First-principles data

Calculations on anatase TiO2 with 1 Al for Ti and 1 F for O in 16 formula units (lowest arrangement found, stress-free) with PBEsol (remark: the same calculation in r2SCAN+rVV10 missed its lab check; these methods wrongly put other TiO2 phases below rutile) yield an energy relative to the rutile phase of -43.4 meV per formula unit.